Simulation summary

With DFT-PBEsol, we obtain for Zn on Ga's site in zinc-blende GaSb (space group F-43m) (charge -1) (remark: the host's gap nearly or wholly closes in this functional) a longitudinal force constant Φ_L(Zn–Sb) for the 4 Sb atoms nearest to Zn of 4.5 eV/Å².